{"compound": "clean GaAs(110)", "system": "reaction AsH3(g) → AsH2* + H* (dissociative adsorption; AsH2 goes to the Ga atom and H to the As atom) at two top atoms that face each other across a trough (bare Ga and bare As), 1.35 nm² cell", "method": "transition-state theory on ωB97M-V//r2SCAN+rVV10", "remark": "r2SCAN+rVV10 missed its lab check on barriers", "log10 of the reaction rate per free site in s⁻¹ from the gas at 1 Torr and 400 °C": 1.6, "log10 of the reaction rate per free site in s⁻¹ from the gas at 1 Torr and 550 °C": 1.8, "log10 of the reaction rate per free site in s⁻¹ from the gas at 1 Torr and 700 °C": 2.0, "log k (base 10, s⁻¹) referenced to the adsorbed state, T = 400 °C": 7.3, "log k (base 10, s⁻¹) referenced to the adsorbed state, T = 550 °C": 8.2, "log k (base 10, s⁻¹) referenced to the adsorbed state, T = 700 °C": 8.9}
{"compound": "hydroxylated monoclinic HfO2(-111) surface with terminal and bridging OH densities of 2.3 and 2.3 nm⁻², respectively", "system": "reaction O-Zr(C5H5)(NMe2)2* + H2O → O-Zr(C5H5)(NMe2)(OH)* + HNMe2 (co-reactant's ligand exchange; following O-H* + ZrCp(NMe2)3 → O-Zr(C5H5)(NMe2)2* + HNMe2; the grafted Zr is bonded to two O of the surface), lateral cell area of 1.31 nm²", "method": "transition-state theory on HSE06-D3(BJ)//r2SCAN+rVV10", "remark": "r2SCAN+rVV10 missed its lab check on barriers; a higher saddle may lie on the way; the barrier may be largely the molecule's release from another site", "log10 of the reaction rate per free site in s⁻¹ from the gas at 1 Torr and 300 °C": -6.4, "log10 of the reaction rate per free site in s⁻¹ from the gas at 1 Torr and 400 °C": -5.2, "log k (base 10, s⁻¹) referenced to the adsorbed state, T = 100 °C": -15.1, "log k (base 10, s⁻¹) referenced to the adsorbed state, T = 200 °C": -9.2, "log k (base 10, s⁻¹) referenced to the adsorbed state, T = 300 °C": -5.4, "log k (base 10, s⁻¹) referenced to the adsorbed state, T = 400 °C": -2.7}
{"compound": "bare amorphous Al2O3", "system": "etch step CF4(g) → CF3 (on 1 Al and 1 O) + F (on 1 Al) (CF4 breaking its C-F bond), 1.11 nm² cell", "method": "transition-state theory on RPBE//r2SCAN+rVV10", "remark": "not checked against measurements; one patch of a glass that a learned potential made", "log10 of the reaction rate per free site in s⁻¹ from the gas phase at 1 Torr and 25 °C": -25.1, "log10 of the reaction rate per free site in s⁻¹ from the gas phase at 1 Torr and 250 °C": -13.4, "log10 of the reaction rate per free site in s⁻¹ from the gas phase at 1 Torr and 600 °C": -7.0}
{"compound": "CuCl(110)", "system": "ligand transfer Cl* + Zn(CH3)2 → CH3* + ZnCl(CH3), which hands CH3 to a top Cu atom (originally bonded to 3 Cl), A = 1.60 nm² per surface cell", "method": "transition-state theory on RPBE//r2SCAN+rVV10", "remark": "r2SCAN+rVV10 missed its lab check on barriers; a lower path may exist; the whole slab distorted, so it may not be the real surface", "log10 of the reaction rate per free site (s⁻¹) from the gas at 1 Torr and 150 °C": -9.8, "log10 of the reaction rate per free site (s⁻¹) from the gas at 1 Torr and 250 °C": -7.7, "log10 of the reaction rate per free site (s⁻¹) from the gas at 1 Torr and 350 °C": -6.2}
{"compound": "(10-10) face of beta-Si3N4 carrying 4.5 NH2 and 4.5 NH groups per square nanometer", "system": "etch step (*N)3SiF + HCl(g) → (*N)2SiClF + *NH (HCl breaking the Si-N back bond), 1.32 nm² slab model", "method": "transition-state theory on RPBE//r2SCAN+rVV10", "remark": "r2SCAN+rVV10 missed its lab check on barriers; a higher saddle may lie on the way", "log10 of the reaction rate per free site in s⁻¹ from the gas phase at 1 Torr and 250 °C": -11.5, "log10 of the reaction rate per free site in s⁻¹ from the gas phase at 1 Torr and 600 °C": -6.0}
{"compound": "Cl-passivated Ge(001)-(2×1)", "system": "reaction SiH2Cl2(g) + Cl* → H* + SiHCl3(g) (exchange with a surface group; the two bonds swap partners) at a surface Sn atom next to Ge, lateral cell area of 2.56 nm²", "method": "transition-state theory on HSE06-D3(BJ)//r2SCAN+rVV10", "remark": "not checked against measurements", "log10 of the reaction rate per free site in s⁻¹ from the gas at 1 Torr and 300 °C": -7.6, "log10 of the reaction rate per free site in s⁻¹ from the gas at 1 Torr and 400 °C": -6.3, "log10 of the reaction rate per free site in s⁻¹ from the gas at 1 Torr and 500 °C": -5.4, "log k (base 10, s⁻¹) referenced to the adsorbed state, T = 300 °C": 1.2, "log k (base 10, s⁻¹) referenced to the adsorbed state, T = 400 °C": 2.8, "log k (base 10, s⁻¹) referenced to the adsorbed state, T = 500 °C": 3.9}
{"compound": "α-cristobalite SiO2(101) surface with a single-silanol density of 4.9 nm⁻²", "system": "reaction O-VCl3* + NH3 → O-VCl2(NH2)* + HCl (co-reactant's ligand exchange; following O-H* + VCl4 → O-VCl3* + HCl; the grafted V is bonded to one O and one OH of the surface), lateral cell area of 1.63 nm²", "method": "transition-state theory on HSE06-D3(BJ)//r2SCAN+rVV10 with a CCSD(T) cluster correction", "remark": "r2SCAN+rVV10 missed its lab check on barriers; a lower path may exist", "log10 of the reaction rate per free site in s⁻¹ from the gas at 1 Torr and 400 °C": -1.5, "log k (base 10, s⁻¹) referenced to the adsorbed state, T = 100 °C": -10.3, "log k (base 10, s⁻¹) referenced to the adsorbed state, T = 200 °C": -5.6, "log k (base 10, s⁻¹) referenced to the adsorbed state, T = 300 °C": -2.5, "log k (base 10, s⁻¹) referenced to the adsorbed state, T = 400 °C": -0.3}
{"compound": "H-passivated Ge(001)-(2×1)", "system": "reaction SiHCl3(g) + H* → SiHCl2* + HCl(g) (exchange with a surface group; the two bonds swap partners) at a surface Ge atom, lateral cell area of 2.56 nm²", "method": "transition-state theory on RPBE//r2SCAN+rVV10", "remark": "not checked against measurements", "log10 of the reaction rate per free site in s⁻¹ from the gas at 1 Torr and 300 °C": -18.9, "log10 of the reaction rate per free site in s⁻¹ from the gas at 1 Torr and 400 °C": -15.7, "log10 of the reaction rate per free site in s⁻¹ from the gas at 1 Torr and 500 °C": -13.4}
{"compound": "Si0.5Ge0.5(100)-(2×1), with one H on each dimer atom", "system": "etch step (*Ge)(*Si)GeF2 + HF(g) → (*Ge)GeF3 + *SiH (HF breaking the Ge-Si back bond; once the site has reacted with 1 HF), at the Ge that starts bonded to F at 1.75, F at 1.77, Si at 2.39 and Ge at 2.43 Å, whose 2.39 Å bond breaks, 1.22 nm² cell", "method": "transition-state theory on HSE06-D3(BJ)//r2SCAN+rVV10 with a CCSD(T) cluster correction", "remark": "r2SCAN+rVV10 missed its lab check on barriers; one random arrangement of the alloy", "log10 of the reaction rate per free site in s⁻¹ from the gas phase at 1 Torr and 25 °C": -28.9, "log10 of the reaction rate per free site in s⁻¹ from the gas phase at 1 Torr and 250 °C": -15.2, "log10 of the reaction rate per free site in s⁻¹ from the gas phase at 1 Torr and 600 °C": -7.8, "decadic logarithm of the barrier-crossing rate constant in s⁻¹ from the adsorbed state at 25 °C": -24.5, "decadic logarithm of the barrier-crossing rate constant in s⁻¹ from the adsorbed state at 250 °C": -8.7, "decadic logarithm of the barrier-crossing rate constant in s⁻¹ from the adsorbed state at 600 °C": -0.3}
{"compound": "Si(110), with one H on each top Si atom", "system": "etch step (*Si)(*SiH)2Si(NH2) + HF(g) → (*Si)(*SiH)SiF(NH2) + *SiH2 (HF breaking the Si-Si chain bond), 1.25 nm² cell", "method": "transition-state theory on r2SCAN+rVV10", "remark": "this method missed its lab check on barriers", "log10 of the reaction rate per free site in s⁻¹ from the gas phase at 1 Torr and 25 °C": -21.0, "log10 of the reaction rate per free site in s⁻¹ from the gas phase at 1 Torr and 250 °C": -11.0, "log10 of the reaction rate per free site in s⁻¹ from the gas phase at 1 Torr and 600 °C": -5.5, "decadic logarithm of the barrier-crossing rate constant in s⁻¹ from the adsorbed state at 25 °C": -19.0, "decadic logarithm of the barrier-crossing rate constant in s⁻¹ from the adsorbed state at 250 °C": -5.5, "decadic logarithm of the barrier-crossing rate constant in s⁻¹ from the adsorbed state at 600 °C": 1.7}
{"compound": "bare c(4×4)β-reconstructed AlAs(001) surface", "system": "reaction H2(g) → H* + H* (dissociative adsorption) at the two atoms of one dimer (bare As and bare As), for the centre dimer of a block in a cell of 1.28 nm²", "method": "transition-state theory on HSE06-D3(BJ)//r2SCAN+rVV10", "remark": "r2SCAN+rVV10 missed its lab check on barriers", "log10 of the reaction rate per free site in s⁻¹ from the gas at 1 Torr and 400 °C": -11.4, "log10 of the reaction rate per free site in s⁻¹ from the gas at 1 Torr and 550 °C": -8.6, "log10 of the reaction rate per free site in s⁻¹ from the gas at 1 Torr and 700 °C": -6.6}
{"compound": "otherwise clean (2×4)-reconstructed (001) surface of InP with mixed dimers", "system": "reaction H2(g) + Cl* → H* + HCl(g) (exchange with a surface group; the molecule's H atom bonds to the surface group's Cl atom, and the rest of the molecule stays on the surface) at a surface In atom, co-adsorbed H on an adjacent P, slab supercell with 2.77 nm² surface area per side", "method": "transition-state theory on HSE06-D3(BJ)//r2SCAN+rVV10", "remark": "not checked against measurements", "log10 of the reaction rate per free site in s⁻¹ from the gas at 1 Torr and 400 °C": -5.9, "log10 of the reaction rate per free site in s⁻¹ from the gas at 1 Torr and 550 °C": -4.0, "log10 of the reaction rate per free site in s⁻¹ from the gas at 1 Torr and 700 °C": -2.8}
{"compound": "GaN(10-10) fully covered by NH2 on the top Ga sites and H on the top N sites, one per site", "system": "reaction N-GaMe2* + NH2 → N-GaMe(NH2)* + Me (ligand's substitution by a radical; following N-H* + GaMe3 → N-GaMe2* + CH4; the grafted Ga is bonded to one N and one NH2 of the surface), lateral cell area of 0.99 nm²", "method": "transition-state theory on rev-vdW-DF2//r2SCAN+rVV10", "remark": "not checked against measurements", "log10 of the reaction rate per free site in s⁻¹ from the gas at 1 Torr and 100 °C": -6.0, "log10 of the reaction rate per free site in s⁻¹ from the gas at 1 Torr and 200 °C": -4.3, "log10 of the reaction rate per free site in s⁻¹ from the gas at 1 Torr and 300 °C": -3.1, "log10 of the reaction rate per free site in s⁻¹ from the gas at 1 Torr and 400 °C": -2.2, "log k (base 10, s⁻¹) referenced to the adsorbed state, T = 100 °C": 1.0, "log k (base 10, s⁻¹) referenced to the adsorbed state, T = 200 °C": 3.0}
{"compound": "otherwise bare InN(11-20)", "system": "reaction NH3(g) + C2H5* → NH2* + C2H6(g) (exchange with a surface group; the molecule's H atom bonds to the surface group's C atom, and the rest of the molecule stays on the surface) at a surface In atom, co-adsorbed H on an adjacent N, slab supercell with 1.40 nm² surface area per side", "method": "transition-state theory on RPBE//r2SCAN+rVV10", "remark": "not checked against measurements; the barrier may be largely the molecule's release from another site", "log10 of the reaction rate per free site in s⁻¹ from the gas at 1 Torr and 400 °C": -3.1, "log10 of the reaction rate per free site in s⁻¹ from the gas at 1 Torr and 550 °C": -2.1, "log10 of the reaction rate per free site in s⁻¹ from the gas at 1 Torr and 700 °C": -1.3, "log k (base 10, s⁻¹) referenced to the adsorbed state, T = 400 °C": 1.2, "log k (base 10, s⁻¹) referenced to the adsorbed state, T = 550 °C": 3.4, "log k (base 10, s⁻¹) referenced to the adsorbed state, T = 700 °C": 4.9}
{"compound": "β-ZrF4(-111) surface", "system": "ligand transfer F* + AlCl(CH3)2 → CH3* + AlFCl(CH3), which hands CH3 to a top Zr atom (originally bonded to 6 F), A = 1.80 nm² per surface cell", "method": "transition-state theory on rev-vdW-DF2//r2SCAN+rVV10", "remark": "r2SCAN+rVV10 missed its lab check on barriers; a higher saddle may lie on the way; a lower path may exist; the barrier may be largely the molecule's release from another site; the products lie above the transition state", "log10 of the reaction rate per free site (s⁻¹) from the gas at 1 Torr and 150 °C": 2.9, "log10 of the reaction rate per free site (s⁻¹) from the gas at 1 Torr and 250 °C": 2.1, "log10 of the reaction rate per free site (s⁻¹) from the gas at 1 Torr and 350 °C": 1.5, "common logarithm of the elementary-step rate constant in s⁻¹ at 150 °C, referenced to the adsorbed state": 4.6, "common logarithm of the elementary-step rate constant in s⁻¹ at 250 °C, referenced to the adsorbed state": 5.9, "common logarithm of the elementary-step rate constant in s⁻¹ at 350 °C, referenced to the adsorbed state": 6.8}
{"compound": "hydroxylated anatase TiO2(001) (4.7 terminal OH nm⁻²)", "system": "reaction O-TiF3* + H2O → O-TiF2(OH)* + HF (co-reactant's ligand exchange; following O-H* + TiF4 → O-TiF3* + HF; the grafted Ti is bonded to one O and one OH of the surface), lateral cell area of 1.28 nm²", "method": "transition-state theory on RPBE//r2SCAN+rVV10", "remark": "r2SCAN+rVV10 missed its lab check on barriers", "log10 of the reaction rate per free site in s⁻¹ from the gas at 1 Torr and 100 °C": -6.9, "log10 of the reaction rate per free site in s⁻¹ from the gas at 1 Torr and 200 °C": -5.1, "log10 of the reaction rate per free site in s⁻¹ from the gas at 1 Torr and 300 °C": -4.0, "log10 of the reaction rate per free site in s⁻¹ from the gas at 1 Torr and 400 °C": -3.2}